{"compound": "CH3CH(a) → CH3C(a) + H(a) on the Al-terminated (110) face of Al3Ti", "method": "rev-vdW-DF2", "remark": "this method missed its lab check", "activation barrier from the adsorbed reactant [eV]": 0.48}
{"compound": "CCH2CH2CO(a) → CCHCH2CO(a) + H(a) on the Ru(0001) facet", "method": "r2SCAN+rVV10//rev-vdW-DF2", "remark": "the same calculation in rev-vdW-DF2 missed its lab check", "activation barrier from the adsorbed reactant [eV]": 0.48}
{"compound": "elementary step Si2H6_ad → 2 SiH3_ad on Mo(110) with a F precoverage of 7.1 × 10¹⁴ atoms/cm²", "system": "cell cross-section 1.12 nm^2", "method": "RPBE//rev-vdW-DF2", "remark": "the layer rearranges into a higher form than its reference, and a lower one may exist; an adsorbate has partly split; an adsorbed state may be short-lived; it may split as it lands; further bonds break past the saddle", "activation barrier from the adsorbed reactant [eV]": 0.26}
{"compound": "loss of one H from SiHOC(CF3)(CHC(CF3)(O))* to form SiOC(CF3)(CHC(CF3)(O))* and H* on iridium (211)", "method": "RPBE//rev-vdW-DF2", "remark": "the saddle has no imaginary mode on a rigid slab; the saddle is mainly another motion than the bond's breaking", "activation barrier from the adsorbed reactant [eV]": 0.00}